Calculated properties

With SevenNet-l3i5 (machine-learned potential), we obtain for SnCSi [Imm2] a lowest zone-centre optic mode frequency (negative when imaginary) of 90.58 cm⁻¹.
Calculations on ZnCu2SiS2Te2 [C2] (biaxially strained by +1.5% in the (001) plane, cell otherwise fixed) with PET-MAD-S 1.6 (machine-learned potential) yield a lowest zone-centre optic mode frequency (negative when imaginary) of 72.33 cm⁻¹.
With PBEsol, we obtain for HfSiP2 [Pm] a lowest zone-centre optic mode frequency (negative when imaginary) of 130.9 cm⁻¹.
With r2SCAN, we obtain for Zn3PbSe2Te2 [Pm] a lowest zone-centre optic mode frequency (negative when imaginary) of 33.11 cm⁻¹.